First-principles data

r²SCAN+rVV10 run on bare monoclinic ZrO2(-111), O atom (bonded to N, and to Zr of the surface) of intact adsorbed N2O, coverage 0.75 per nm² finished: bond length O-N = 1.19 Å, bond length O-Zr (to the surface) = 2.54 Å, height above the adsorbate-free surface's top heavy atom = 1.3 Å